Simulation summary

Calculations on a (100)-oriented surface of cubic PbHfO₃ (Pm3̄m, no. 221) with r²SCAN (remark: perhaps lowered by a distortion) yield a surface energy of 1.07 J/m2.